boron monoarsenide (BAs) (space group F4̄3m, cubic), Fe on B's site at the As core of the 30° Shockley partial, Burgers vector 1/6⟨112⟩, line along ⟨110⟩, glide plane (111), core structure: glide set, with its core atoms paired along the line, one defect per 13.5 Å of line; DFT-r2SCAN; distance from Fe to its nearest atom (in the bulk, charge -1) 2.26 Å; Löwdin charge of Fe (in the bulk, charge -1) 0.81 e; Hirshfeld moment of Fe (in the bulk, charge -1) 3.03 μB